Compound & Symmetry & System & Functional & Work function [eV] \\
\hline
intermetallic YAu2 & I4/mmm & (112)-oriented surface & r2SCAN+rVV10 & 3.31 \\
Y2RuIr & Pmma & (111) surface & r²SCAN & 3.64 \\
La2Pd3Ga2 & Cmcm & (010) surface & r²SCAN & 3.64 \\
Mg3Sc2Hf3O3N5 & P4/mmm & (110)-oriented surface & r²SCAN & 1.69 \\
Rh2ZnTe (rhodium zinc telluride) & R-3m & (10-17)-oriented surface & r²SCAN & 4.64 \\
C14 W2Co3Si & - & (10-12)-oriented surface & r²SCAN & 4.69 \\
Ti8O15 (titanium oxide) & C2/m & (110)-oriented surface & r²SCAN & 4.21 \\
intermetallic MnCo4Al5 & P4/m & (120)-oriented surface & r²SCAN & 4.40 \\
Ba2Au12Ge7 (barium gold germanide) & P-3 & (3-2-11)-oriented surface & r²SCAN & 4.17 \\
FeRuIrGe (iron ruthenium iridium germanide) & P4/nmm & (100)-oriented surface & r²SCAN & 4.84 \\
intermetallic ThNi2Ir3 & P6/mmm & (11-22)-oriented surface, spin-restricted & r²SCAN & 4.32 \\
NaNb9C6Se6 & P-31m & (0001) surface & r²SCAN & 2.39 \\
intermetallic Mg2Zn & Ibam & (310)-oriented surface & r²SCAN & 3.79 \\
TaNb2Re3 & Cmmm & (100) surface & r²SCAN & 4.67 \\
BaNi2P4 (barium nickel phosphide) & Fddd & (015)-oriented surface, spin-restricted & r²SCAN & 3.59 \\
intermetallic NbMnCo & Imma & (121)-oriented surface & r²SCAN & 4.25 \\